DFT results

Compound; Functional; Interface energy [J/m²]
PdTe2 deposited on AlN(0001); DFT-r2SCAN; 1.99
V3Si deposited on BP(110); DFT-r2SCAN; 1.18
Pt deposited on 3C-SiC(110); DFT-r2SCAN; -0.66
TaPd3 on CdZnTe2(110); DFT-r2SCAN; 0.65